First-principles data

TiKF5 (P4/m) / HSE06 hybrid DFT / calculated least direct gap 6.19 eV
InFe2CuSe4 (I-42m) / r2SCAN meta-GGA / volume 23.5 Å³ per atom
InCs3F6 (P21/c) / r2SCAN meta-GGA / formation energy -2.98 eV per atom
stannite-type InMn2CuSe4 (I-42m) / r2SCAN meta-GGA / calculated band gap 1.18 eV
GaCs2IBr6 (C2/c) / r2SCAN+rVV10 / net magnetic moment 0.00 μB per atom
δ-MoN (P63mc) / r2SCAN, for the best-conducting or the mean polarisation (remark: above a zero of ε1 at 2.11 eV that is too damped to count) / energy of the lowest plasmon for the best-conducting or the mean polarisation 13.46 eV
ordered PtHg0.5Cd0.5 (P4/mmm) / r2SCAN meta-GGA / volume 17.3 Å³ per atom
ordered ZnGa2.5Al0.5 (Pm) / r2SCAN+rVV10 / volume 18.3 Å³ per atom
NbOBrCl (C2) / r2SCAN+rVV10 / calculated band gap 1.06 eV
Li3N (Fm-3m) / r2SCAN meta-GGA / calculated band gap 4.42 eV [expt.: Li3N (P6/mmm): band gap 2.2 eV (300 K)]
CsKO (F-43m) / r2SCAN meta-GGA / formation energy -1.07 eV per atom
Hf3P (I-4) / r2SCAN meta-GGA / root-mean-square Fermi velocity 1.85 10⁵ m/s